Simulation summary

Na2TeI6 (R-3) / r2SCAN+rVV10 / m*_DOS (electrons): 6.0 mₑ / conduction band effective density of states Nc at room temperature: 3.7e+20 cm⁻³ / energy difference between the first and second conduction bands: 0.00 eV / hole effective mass mp*: 2.2 mₑ / effective hole mass for density of states calculations: 4.9 mₑ / effective valence band density of states (300 K): 2.7e+20 cm⁻³
NaTbGeO4 (Pnma) / r2SCAN / m*_DOS (electrons): 0.44 mₑ / conduction band effective density of states Nc at room temperature: 7.4e+18 cm⁻³ / energy difference between the first and second conduction bands: 1.15 eV / hole effective mass mp*: 3.3 mₑ / effective hole mass for density of states calculations: 6.6 mₑ / effective valence band density of states (300 K): 4.2e+20 cm⁻³
GeSiCl (P-3m1) / r2SCAN+rVV10 / m*_DOS (electrons): 3.3 mₑ / conduction band effective density of states Nc at room temperature: 1.5e+20 cm⁻³ / energy difference between the first and second conduction bands: 0.35 eV / hole effective mass mp*: 0.54 mₑ / effective hole mass for density of states calculations: 1.4 mₑ / effective valence band density of states (300 K): 4.1e+19 cm⁻³
barium aluminosilicate (P-3m1) / r2SCAN / m*_DOS (electrons): 0.57 mₑ / conduction band effective density of states Nc at room temperature: 1.1e+19 cm⁻³ / energy difference between the first and second conduction bands: 1.88 eV / hole effective mass mp*: 2.0 mₑ / effective hole mass for density of states calculations: 3.7 mₑ / effective valence band density of states (300 K): 1.8e+20 cm⁻³
Na3Cr3GeO8 (R-3m) / r2SCAN+U / m*_DOS (electrons): 2.6 mₑ / conduction band effective density of states Nc at room temperature: 1.1e+20 cm⁻³ / ΔE to next CB (same spin): 0.03 eV / hole effective mass mp*: 5.5 mₑ / effective hole mass for density of states calculations: 6.7 mₑ / effective valence band density of states (300 K): 4.4e+20 cm⁻³
magnesium sulfite (Pnma) / r2SCAN / m*_DOS (electrons): 1.6 mₑ / conduction band effective density of states Nc at room temperature: 5.1e+19 cm⁻³ / energy difference between the first and second conduction bands: 0.44 eV / hole effective mass mp*: 7.0 mₑ / effective hole mass for density of states calculations: 16 mₑ / effective valence band density of states (300 K): 1.5e+21 cm⁻³
CsAgB2Br8 (P-3) / r2SCAN+rVV10 / m*_DOS (electrons): 0.48 mₑ / conduction band effective density of states Nc at room temperature: 8.2e+18 cm⁻³ / energy difference between the first and second conduction bands: 0.98 eV / hole effective mass mp*: 2.8 mₑ / effective hole mass for density of states calculations: 9.3 mₑ / effective valence band density of states (300 K): 7.1e+20 cm⁻³
chalcopyrite NaPN2 (I-42d) / r2SCAN / m*_DOS (electrons): 0.93 mₑ / conduction band effective density of states Nc at room temperature: 2.2e+19 cm⁻³ / energy difference between the first and second conduction bands: 0.55 eV / hole effective mass mp*: 2.1 mₑ / effective hole mass for density of states calculations: 6.8 mₑ / effective valence band density of states (300 K): 4.5e+20 cm⁻³
Fr2YInCl6 (Fm-3m) / r2SCAN+rVV10 / m*_DOS (electrons): 2.5 mₑ / conduction band effective density of states Nc at room temperature: 1e+20 cm⁻³ / energy difference between the first and second conduction bands: 0.15 eV / hole effective mass mp*: 0.73 mₑ / effective hole mass for density of states calculations: 1.7 mₑ / effective valence band density of states (300 K): 5.5e+19 cm⁻³
PbCo2(HPO4)(PO4)(OH)·H2O (P21/m) / r2SCAN+U / m*_DOS (electrons): 21 mₑ / conduction band effective density of states Nc at room temperature: 2.4e+21 cm⁻³ / ΔE to next CB (same spin): 0.00 eV / spin splitting between the conduction band edges: 0.18 eV / hole effective mass mp*: 10 mₑ / effective hole mass for density of states calculations: 11 mₑ
ScMoO4F (C2/m) / r2SCAN / m*_DOS (electrons): 3.0 mₑ / conduction band effective density of states Nc at room temperature: 1.3e+20 cm⁻³ / energy difference between the first and second conduction bands: 0.18 eV / hole effective mass mp*: 4.7 mₑ / effective hole mass for density of states calculations: 8.9 mₑ / effective valence band density of states (300 K): 6.7e+20 cm⁻³
ordered Rb1.5Li0.5S (Ibam) / r2SCAN+rVV10 / m*_DOS (electrons): 0.37 mₑ / conduction band effective density of states Nc at room temperature: 5.8e+18 cm⁻³ / energy difference between the first and second conduction bands: 1.28 eV / hole effective mass mp*: 2.9 mₑ / effective hole mass for density of states calculations: 7.4 mₑ / effective valence band density of states (300 K): 5.1e+20 cm⁻³
Cu(O2)(SeO3) (P212121) / r2SCAN / m*_DOS (electrons): 9.7 mₑ / conduction band effective density of states Nc at room temperature: 7.6e+20 cm⁻³ / ΔE to next CB (same spin): 0.00 eV / hole effective mass mp*: 7.3 mₑ / effective hole mass for density of states calculations: 13 mₑ / effective valence band density of states (300 K): 1.2e+21 cm⁻³
Ga4GeSe7 (Pc) / r2SCAN+rVV10 / m*_DOS (electrons): 0.34 mₑ / conduction band effective density of states Nc at room temperature: 4.9e+18 cm⁻³ / energy difference between the first and second conduction bands: 0.13 eV / hole effective mass mp*: 2.3 mₑ / effective hole mass for density of states calculations: 3.8 mₑ / effective valence band density of states (300 K): 1.8e+20 cm⁻³
In2SnI2Cl2 (Immm) / r2SCAN+rVV10 / m*_DOS (electrons): 1.2 mₑ / conduction band effective density of states Nc at room temperature: 3.3e+19 cm⁻³ / energy difference between the first and second conduction bands: 1.26 eV / hole effective mass mp*: 0.62 mₑ / effective hole mass for density of states calculations: 1.2 mₑ / effective valence band density of states (300 K): 3.2e+19 cm⁻³
Pb2B2O5 (P1) / r2SCAN / m*_DOS (electrons): 1.4 mₑ / conduction band effective density of states Nc at room temperature: 3.9e+19 cm⁻³ / energy difference between the first and second conduction bands: 0.95 eV / hole effective mass mp*: 5.0 mₑ / effective hole mass for density of states calculations: 5.1 mₑ / effective valence band density of states (300 K): 2.9e+20 cm⁻³
Rb2MgPo2 (Ibam) / r2SCAN+rVV10 / m*_DOS (electrons): 0.20 mₑ / conduction band effective density of states Nc at room temperature: 2.2e+18 cm⁻³ / energy difference between the first and second conduction bands: 1.43 eV / hole effective mass mp*: 1.7 mₑ / effective hole mass for density of states calculations: 2.1 mₑ / effective valence band density of states (300 K): 7.4e+19 cm⁻³
Ba16Re6O37 (C2/m) / r2SCAN / m*_DOS (electrons): 1.7 mₑ / conduction band effective density of states Nc at room temperature: 5.5e+19 cm⁻³ / energy difference between the first and second conduction bands: 0.20 eV / hole effective mass mp*: 1.6 mₑ / effective hole mass for density of states calculations: 4.0 mₑ / effective valence band density of states (300 K): 2e+20 cm⁻³
Rb2SeBr6 (Fm-3m) / r2SCAN+rVV10 / m*_DOS (electrons): 0.91 mₑ / conduction band effective density of states Nc at room temperature: 2.2e+19 cm⁻³ / energy difference between the first and second conduction bands: 1.25 eV / hole effective mass mp*: 1.5 mₑ / effective hole mass for density of states calculations: 6.1 mₑ / effective valence band density of states (300 K): 3.8e+20 cm⁻³
Sr2CrBr6 (P21/c) / r2SCAN+U+rVV10 / m*_DOS (electrons): 7.1 mₑ / conduction band effective density of states Nc at room temperature: 4.7e+20 cm⁻³ / ΔE to next CB (same spin): 0.00 eV / spin splitting between the conduction band edges: 1.88 eV / hole effective mass mp*: 11 mₑ / effective hole mass for density of states calculations: 5.6 mₑ
CaHfSi2O7 (C2) / r2SCAN / m*_DOS (electrons): 0.66 mₑ / conduction band effective density of states Nc at room temperature: 1.4e+19 cm⁻³ / energy difference between the first and second conduction bands: 0.48 eV / hole effective mass mp*: 3.7 mₑ / effective hole mass for density of states calculations: 5.2 mₑ / effective valence band density of states (300 K): 3e+20 cm⁻³
La3WO6(BO3) (P63) / r2SCAN / m*_DOS (electrons): 4.9 mₑ / conduction band effective density of states Nc at room temperature: 2.7e+20 cm⁻³ / energy difference between the first and second conduction bands: 0.06 eV / hole effective mass mp*: 9.3 mₑ / effective hole mass for density of states calculations: 17 mₑ / effective valence band density of states (300 K): 1.7e+21 cm⁻³
Ba4TiIrO8 (Cmmm) / r2SCAN / m*_DOS (electrons): 14 mₑ / conduction band effective density of states Nc at room temperature: 1.3e+21 cm⁻³ / ΔE to next CB (same spin): 1.36 eV / hole effective mass mp*: 2.7 mₑ / effective hole mass for density of states calculations: 5.5 mₑ / effective valence band density of states (300 K): 3.2e+20 cm⁻³
C15H15FN2OS (Cc) / r2SCAN+rVV10 / m*_DOS (electrons): 15 mₑ / conduction band effective density of states Nc at room temperature: 1.5e+21 cm⁻³ / energy difference between the first and second conduction bands: 0.00 eV / hole effective mass mp*: 2.3 mₑ / effective hole mass for density of states calculations: 3.7 mₑ / effective valence band density of states (300 K): 1.8e+20 cm⁻³
potassium hexacyanoferrate(III) (P21/c) / r2SCAN / m*_DOS (electrons): 21 mₑ / conduction band effective density of states Nc at room temperature: 2.5e+21 cm⁻³ / ΔE to next CB (same spin): 0.00 eV / effective hole mass for density of states calculations: 23 mₑ / effective valence band density of states (300 K): 2.8e+21 cm⁻³ / energy offset ΔE to the next same-spin valence band: 0.00 eV
RbBaNbSe4 (P21/m) / r2SCAN+rVV10 / m*_DOS (electrons): 1.7 mₑ / conduction band effective density of states Nc at room temperature: 5.5e+19 cm⁻³ / energy difference between the first and second conduction bands: 0.23 eV / hole effective mass mp*: 1.3 mₑ / effective hole mass for density of states calculations: 3.4 mₑ / effective valence band density of states (300 K): 1.5e+20 cm⁻³
Cs2OsBr5Cl (I4mm) / r2SCAN+rVV10 / m*_DOS (electrons): 12 mₑ / conduction band effective density of states Nc at room temperature: 1e+21 cm⁻³ / ΔE to next CB (same spin): 0.00 eV / hole effective mass mp*: 2.5 mₑ / effective hole mass for density of states calculations: 3.4 mₑ / effective valence band density of states (300 K): 1.6e+20 cm⁻³
CsBaFe2Br8 (P1) / r2SCAN+U+rVV10 / m*_DOS (electrons): 12 mₑ / conduction band effective density of states Nc at room temperature: 1.1e+21 cm⁻³ / ΔE to next CB (same spin): 0.02 eV / hole effective mass mp*: 27 mₑ / effective hole mass for density of states calculations: 9.4 mₑ / effective valence band density of states (300 K): 7.3e+20 cm⁻³
CsFeF4 (P4/nmm) / r2SCAN+U / m*_DOS (electrons): 31 mₑ / conduction band effective density of states Nc at room temperature: 4.3e+21 cm⁻³ / ΔE to next CB (same spin): 0.00 eV / hole effective mass mp*: 5.9 mₑ / effective hole mass for density of states calculations: 11 mₑ / effective valence band density of states (300 K): 8.7e+20 cm⁻³
Ba4Bi3F17 (P1) / r2SCAN / m*_DOS (electrons): 7.9 mₑ / conduction band effective density of states Nc at room temperature: 5.6e+20 cm⁻³ / energy difference between the first and second conduction bands: 0.18 eV / hole effective mass mp*: 7.9 mₑ / effective hole mass for density of states calculations: 8.1 mₑ / effective valence band density of states (300 K): 5.8e+20 cm⁻³
Ca2NiTa2O8 (C2/c) / r2SCAN+U / m*_DOS (electrons): 2.9 mₑ / conduction band effective density of states Nc at room temperature: 1.3e+20 cm⁻³ / ΔE to next CB (same spin): 0.04 eV / spin splitting between the conduction band edges: 0.57 eV / hole effective mass mp*: 4.6 mₑ / effective hole mass for density of states calculations: 4.1 mₑ
ordered LiHg0.5Zn0.5Cl3 (R3) / r2SCAN / m*_DOS (electrons): 0.52 mₑ / conduction band effective density of states Nc at room temperature: 9.3e+18 cm⁻³ / energy difference between the first and second conduction bands: 3.08 eV / hole effective mass mp*: 4.9 mₑ / effective hole mass for density of states calculations: 9.0 mₑ / effective valence band density of states (300 K): 6.8e+20 cm⁻³